DFT results

When La3Ga4 (Immm) is calculated with DFT-r2SCAN, the calculated density is 6.27 g/cm3, the E_hull (compound itself excluded from the hull) is 1 meV atom⁻¹, the cohesive energy E_c is 4.05 eV per atom and the density of states at the Fermi level is 0.51 per eV per atom. When the (010) surface plane of monoclinic Bi2Si2O7 (P2_1/c) is calculated with DFT-r2SCAN, the γ_surf is 0.6 J m⁻².